Calculated properties

Compound; Case; Theory; Remark; (+2/0) charge transition level above the VBM of orthorhombic Hf0.5Zr0.5O2 [eV]
O-vacancy–2H complex near the interface of an orthorhombic Hf0.5Zr0.5O2(100) layer on amorphous SiO2; at a depth of 5.7 Å in amorphous SiO2 from interface 1; TASK; "one site in one model; includes a wider rearrangement of the stack; the same calculation in HSE06 missed its lab check"; 2.78